Simulation summary

According to DFT-r2SCAN, an O atom (bonded to 2 In and 2 Zn; 3.70 Å from the defect) at an O vacancy holding two H (charge +2; as one H on metal and a hydroxyl; the missing O was bonded to 2 In and 2 Zn; nearest metals In at 2.0 Å, In at 2.2 Å, Zn at 2.2 Å, Zn at 2.3 Å and Ga at 3.4 Å) in a-InGaZnO4 at a low density of 5.24 g/cm³ (remark: not checked against measurements; a learned potential made the glass; without the cell's charged background, about 0.2 eV higher per unit of positive charge; with the core hole its sign may differ) has an initial-state oxygen 1s core-electron binding energy minus its mean value in the film without defects of 0.03 eV and an initial-state O 1s core-level binding energy shift relative to the same atom in the defect-free structure of 0.32 eV.